Within DFT (PBEsol), SnS2 (Fd-3m) is found to have a hole eff. mass (directional harmonic avg.) of 0.803 m₀.